DFT results

Crystal, Symmetry, System, Functional, Remark, Result
V3Co7, C2/m, "(100) surface, 18.6 Å film", HSE06, "doubtful: the cells may be in different spin or electronic states, so their differences needn't come from the stated change", average DOS within approximately ±0.2 eV of the Fermi level 0.420 states/eV per atom
Mg3Hf2TiPd6, Cmmm, -, PBEsol, -, atomic volume 16.6 Å3/atom
ZrNb2C2, -, "(100) film, about 10 Å thick (on the ordered crystal's own axes)", HISS, -, WF 3.37 eV
Cd2Hg2ZnSe5, I-4m2, "S substituting for Se (next to 2 Cd and 2 Zn), 20% S", vdW-DF-cx, -, computed energy gap between occupied and unoccupied states 0.026 eV
VCrFeGa, F-43m, "Zn at the Ga position (Zn_Ga), 1 in 8", TM, doubtful, average DOS within approximately ±0.4 eV of the Fermi level 0.641 states/eV per atom; spin polarization near E_F -80.73 %; total magnetization of the cell 16.94 μ_B; maximum spin magnetic moment on a single atom 2.050 μ_B
ordered Zn0.5Cd0.5Te, P3m1, "In at the Cd position (In_Cd) (site 2 of 3), 16.7% In", r2SCAN, "doubtful: the moment doesn't fit the electron count, so bands are partly filled on this k-mesh", total magnetization of the cell 0.898 μ_B; maximum spin magnetic moment on a single atom 0.187 μ_B
ZrNb4CrC6, P2/m, -, LDA, not the ground state, average DOS within approximately ±0.4 eV of the Fermi level 0.423 states/eV per atom; spin polarization near E_F 15.05 %; maximum spin magnetic moment on a single atom 1.873 μ_B
Sn6Te2Se3, C2, -, PBEsol, -, ΔE_f -0.25 eV/atom
PdAu2Ag5, Pbam, "Ni substituting for Ag (site 1 of 3), 10% Ni", vdW-DF3-opt1, -, average DOS within approximately ±0.4 eV of the Fermi level 0.451 states/eV per atom
Ti3Ga, Pm-3m, "(111) surface, 9.2 Å film", PBEsol, -, average DOS within approximately ±0.2 eV of the Fermi level 1.533 states/eV per atom
PtTa2Te5Se, Cm, -, HSE06, -, computed energy gap 0.00 eV
Mn2CoSn, F-43m, -, PBEsol+DMFT, -, largest local d moment surviving at long times in the paramagnet 3.101 μ_B; maximum instantaneous local moment of a d shell 3.350 μ_B
Hf2ZrSnS8, C2/m, "two-dimensional (2D) nanosheet, 1 layer", HSE12, -, conduction band minimum below the vacuum level 5.29 eV
HfZrS3Te, P2/m, -, HISS, -, computed energy gap between occupied and unoccupied states 0.057 eV
ZrTi2Mn, P4/mmm, "(110) surface, 6.4 Å film", LDA, -, WF 4.29 eV
Y5SiSe4, I4/m, "(100) surface, 9.0 Å film", r2SCAN, -, surface energy 1.01 J m⁻²
In4Ga2As3Sb3, Pm, "neutral Sb vacancy (V_Sb) (next to 2 Ga and 2 In), 24-atom cell", HSE06, -, average DOS within approximately ±0.4 eV of the Fermi level 0.159 states/eV per atom
ZrPdSn, P63/mmc, -, PBEsol, -, average DOS within approximately ±0.4 eV of the Fermi level 0.625 states/eV per atom
ZrNiSi, P6_3mc, "(11-20) surface, 8.0 Å film", HSE06, -, WF 3.97 eV
Mo2Ru3Ni3, P-6m2, "Ag at the Ru position (Ag_Ru), 1 in 9", PBEsol, -, substitutional energy 1.38 eV
Hf2IrSi2, -, "(100) film, about 8 Å thick (on the ordered crystal's own axes)", PBEsol, -, a 5.265 Å; b-axis lattice constant 8.098 Å; average distance from each atom to its closest neighbor 2.528 Å; thickness between the outermost atoms 5.942 Å
Na4In3RhSe8, R-3m, -, PET-OMat-S (machine-learned potential), -, elastic stiffness coefficient c44 17.95 GPa; maximum zone-centre phonon frequency ω_max of the modelled cell 208.5 cm^-1; enthalpy of mixing ΔH_mix from the R-3m end members NaRhSe2 and NaInSe2 13.11 meV/atom; Poisson's ratio (Hill) 0.269; longitudinal wave speed c_L in a polycrystal 3.709 km s⁻¹; transverse acoustic velocity v_T in polycrystalline form 2.086 km s⁻¹
W2Mo5C7, P-6m2, "Ta at the Mo position (Ta_Mo) (site 1 of 3), 20% Ta", r2SCAN, -, a 2.928 Å; unit cell dimension c 19.83 Å; ⟨d⟩ from the doped site to its 6 NNs 2.262 Å; volumetric strain based on volume per atom 1.475 %
Ca2BiAs, P4/mmm, -, WC, doubtful, average DOS within approximately ±0.2 eV of the Fermi level 0.395 states/eV per atom; avg. Fermi velocity v_F 8.709 10⁵ m/s
SrTl, -, "(110) surface slab, about 8 Å thick, with Ba for the outermost Sr", MS1, -, WF 2.79 eV
Ti8Al4C3N, P2/m, "neutral N interstitial, 32-atom cell, from the pure elements", PBEsol, -, defect formation enthalpy ΔH_f -1.31 eV
SrCaHgAs2, Cmc2_1, "(110) surface, 12.7 Å film", PBEsol+D3, -, VBM depth below vacuum 2.73 eV
γ′-TaCo3, -, "Sn at the Co position (Sn_Co), 1 in 24", r2SCAN, -, substitutional energy 1.00 eV
HfSTe, P3m1, "two-dimensional (2D) nanosheet, 3 layers", HSE06+D3(BJ), -, computed direct band gap 1.157 eV
GeCr2VS6, R3, -, PBEsol, -, average DOS within approximately ±0.4 eV of the Fermi level 0.421 states/eV per atom; spin polarization near E_F 57.46 %; maximum spin magnetic moment on a single atom 2.579 μ_B
Pd5Al3, Pbam, "Sn at the Pd position (Sn_Pd) (next to 6 Al and 7 Pd), 1 in 20", v2-sregTM, -, average DOS within approximately ±0.4 eV of the Fermi level 0.344 states/eV per atom
fergusonite LuNbO4, C2/c, "(110) surface, 9.3 Å film", r2SCAN, -, surface energy 1.25 J m⁻²